DFT results

According to r²SCAN, ordered Mg0.75Zn0.25Pd (I4/mmm, no. 139) has a plasma frequency of 7.06 eV, a rms Fermi velocity of 9.87 ×10⁵ m/s, a resistivity times mean free path of 10.1 ×10⁻¹⁶ Ω m², a lowest plasma frequency of 5.54 eV, a highest plasma frequency of 7.71 eV and a resistivity times mean free path along best axis of 8.33 ×10⁻¹⁶ Ω m².
According to r²SCAN+U, InCrO3 (Pnma, no. 62) has a shear modulus of 98.7 GPa, a Young's modulus of 257 GPa, a Poisson ratio of 0.30, a density of 6.78 g/cm³, a hydrostatic bulk modulus of 210 GPa and a universal anisotropy index of 0.11.
According to r²SCAN, ordered LaZn2Sn0.5Ge1.5 (P-4m2, no. 115) has an interband ε2 (3 eV) of 19 and an interband ε2 (5 eV) of 6.2.
According to r²SCAN, Ca2Ni3GaGe4 (P-4m2, no. 115) has an elastic constant (C11) of 163 GPa, an elastic constant (C12) of 46.5 GPa, an elastic constant (C13) of 78.4 GPa, an elastic constant (C33) of 160 GPa, an elastic constant (C44) of 39.3 GPa and an elastic constant (C66) of 31.2 GPa.
At the r²SCAN level, Lu2Fe12P7 (P-6, no. 174) shows a nearest neighbours (Fe–P) of 2.18 Å and a nearest neighbours (Lu–P) of 2.79 Å.
According to r²SCAN, Zr2FeZn (P4/mmm, no. 123) has a mean interband ε2 from 800 to 2500 nm of 29.
According to r²SCAN, Zr5In (P-62m, no. 189) has a width of hyperbolic range of 0.00 eV and a mean interband ε2 from 800 to 2500 nm of 52.
At the r²SCAN+U level, NaNiRuF6 (C2/m, no. 12) shows a mean spins with what they induce (Ru) of 1 μB.
At the r²SCAN level, TiNb5Pt2 (P-4m2, no. 115) shows a colour CIELAB (L*) of 85, a colour CIELAB (a*) of -1, a colour CIELAB (b*) of 1 and a colour CIELAB (C*) of 2.
According to r²SCAN, LaScNi2Sn2 (P-3m1, no. 164) has a resistivity times mean free path along worst axis of 21.6 ×10⁻¹⁶ Ω m².
According to r²SCAN, Y5Si3H (P63/mcm, no. 193) has a states at the Fermi level of 0.47 per eV per atom.
At the r²SCAN+rVV10 shifted to the HSE06 gap level, Ba2AgO2Br (R-3m) shows an onset of direct absorption at 1 per μm of 4.10 eV, a computed onset above band gap of 0.13 eV, an onset of direct absorption at 10 per μm of 4.23 eV, a direct absorption at 589 nm of 0.00 per μm and an efficiency of an ideal solar cell 0.5 μm thick by direct absorption of 0.0 %.
At the r²SCAN with spin–orbit coupling level, BaC2O4·2H2O (P21/c, no. 14) shows a valence spin splitting of 0.00 meV, a valence spin splitting coefficient α of 0.00 eV Å, a conduction spin splitting of 0.00 meV and a conduction spin splitting coefficient α of 0.00 eV Å.
According to HSE06, CaLaCuGaO5 (Cm, no. 8) has a sizes of the largest moments within atomic spheres (Cu) of 0.68 μB.
At the r²SCAN level, W2AlB2 (P4/mbm, no. 127) shows an interband ε2 (3 eV) of 24 and an interband ε2 (5 eV) of 11.
According to r²SCAN+U, Ag3Ni3TeO8 (C2/m, no. 12) has a volume of 13.0 Å³ per atom.